1. PtS$_2$Se$_2$Sn (space group P3m1), neutral selenium-on-platinum antisite (Se$_{Pt}$), 24-atom host supercell, chemical potentials taken from the elemental phases: r2SCAN+D3(BJ) defect formation energy 2.1 eV
2. tetragonal barium titanium oxide (space group P4mm), neutral hydrogen interstitial defect (H$_{i}$), 40-atom host supercell, chemical potentials taken from the elemental phases: PET-OMat-S (machine-learned potential) defect formation energy 3.0 eV
3. CoIrSi$_4$ (space group R$\bar{3}$m), neutral silicon vacancy (V$_{Si}$) (10-fold site), 24-atom host supercell, chemical potentials taken from the elemental phases: PET-OMat-S (machine-learned potential) defect formation energy 2.0 eV
4. Ta2CuAl (space group Pmmm), neutral O interstitial, 32-atom cell, from the pure elements: MACE-MPA-0 (machine-learned potential) defect formation energy -1.7 eV
5. MoS$_4$W (space group P$\bar{3}$m1), neutral tungsten vacancy (V$_{W}$), 36-atom host supercell, chemical potentials taken from the elemental phases: r2SCAN+rVV10 (remark: doubtful: it includes the strain energy of another functional's geometry) defect formation energy 5.9 eV
6. B2 ruthenium monoaluminide (space group Pm$\bar{3}$m), neutral nitrogen interstitial defect (N$_{i}$), 32-atom supercell, Ru-rich conditions: DFT (PBE) defect formation energy 0.7 eV
7. L12 HfIr$_3$, neutral oxygen interstitial defect (O$_{i}$), 32-atom supercell, Hf-rich conditions: MACE-MPA-0 (machine-learned potential) defect formation energy 0.5 eV
8. Al$_2$GaInO$_6$ (space group R3), neutral lithium interstitial defect (Li$_{i}$), 40-atom host supercell, chemical potentials taken from the elemental phases: PET-OMat-S (machine-learned potential) defect formation energy 0.2 eV
9. Al$_2$Cd (space group I4/mmm), neutral aluminum-on-cadmium antisite (Al$_{Cd}$), 27-atom supercell, Cd-rich conditions: r2SCAN meta-GGA (remark: doubtful: it includes the strain energy of another functional's geometry) defect formation energy -0.3 eV
10. NbScSi$_2$Te$_8$ (space group Cm), neutral silicon vacancy (V$_{Si}$) (next to 1 Sc and 3 Te), 36-atom host supercell, chemical potentials taken from the elemental phases: PET-OMat-S (machine-learned potential) defect formation energy 0.4 eV
11. C$_4$GeSiSn$_2$ (space group P$\bar{4}$m2), neutral tin-on-silicon antisite (Sn$_{Si}$), 32-atom host supercell, chemical potentials taken from the elemental phases: DFT (PBEsol) defect formation energy 1.8 eV
12. wurtzite zinc(II) oxide, neutral oxygen interstitial (O$_{i}$), 36-atom supercell, Zn-rich conditions: PET-OMat-S+D3(BJ) (machine-learned potential) defect formation energy 4.7 eV
13. Sn2Si6C7Ge (space group P3m1), neutral Si vacancy (site 1 of 6), 48-atom cell, from the pure elements: DFT (PBEsol) defect formation energy 6.8 eV
14. Pb$_4$Se$_4$SnTe (space group Cm), neutral tin-on-selenium antisite (Sn$_{Se}$) (site 4 of 4), 30-atom host supercell, chemical potentials taken from the elemental phases: PET-OMat-S (machine-learned potential) defect formation energy 2.1 eV
15. Cu2O (space group Pn-3m), neutral F interstitial, 24-atom cell, O-rich: SevenNet-l3i5 (machine-learned potential) defect formation energy -1.7 eV
16. AlInMgO$_4$ (space group R3m), neutral indium-on-aluminum antisite (In$_{Al}$), 28-atom host supercell, chemical potentials taken from the elemental phases: revPBE (remark: doubtful: it includes the strain energy of another functional's geometry) defect formation energy 4.5 eV